r2SCAN predicts that the (110) stannite Cu₂MnSnSe₄ surface (MnSnSe₂ termination above Cu₂Se₂) has a workfunction of 5.25 eV.
r2SCAN predicts that the (111) surface of Sr8Rh5 in Pm-3m (ending in Rh over 4 Sr and, on the other side, ending in 4 Sr over 4 Rh) has a mean specific surface energy of 0.55 J/m2 and a mean direction-averaged surface stress (tensile positive) of 1.8 N/m.
r2SCAN gives the (112̄0) LaFe₁₂B₆ surface in R3̄m, rhombohedral (3 Fe termination above 2 Fe) a workfunction of 4.38 eV.
r2SCAN+rVV10 gives C in P6/mmm an E_exf of 18.0 meV/Å², an exfoliation energy of 47 meV/atom, an exfoliation energy from a more stable stacking of 22.4 meV/Å², a Φ_monolayer of 4.26 eV and a vertical distance between the top and bottom atoms of a layer of 0 Å.
HSE06 predicts that Zn on Ga's site next to interstitial Ga in wurtzite GaN in P63mc (remark: Zn_Ga–Ga_i(0) has rearranged away from the named sites) has an Eb (EF at the CBM, energy cost of separating the pair) of 1.17 eV and an Eb (neutral pair from neutral constituents, energy cost of separating the pair) of 4.03 eV.
r2SCAN predicts that the (111) surface of zinc-blende GeSi in F-43m (ending in Si over Ge) has a workfunction of 4.76 eV.
r2SCAN+U gives the (101̄4) ZnMn₃O₇ surface in R3̄, rhombohedral (half a layer of O termination above O, half a layer of Zn, Mn, half a layer of O and Mn, from the bulk band edges) an ionization potential (IP) of 7.02 eV.
r2SCAN predicts that the (102) LaZnPO surface in P4/nmm, tetragonal (ZnO termination above P) has an offset of occupied surface levels above the VB edge of 0.15 eV and a half the trace of the surface stress tensor (tensile positive) of 1.5 N/m.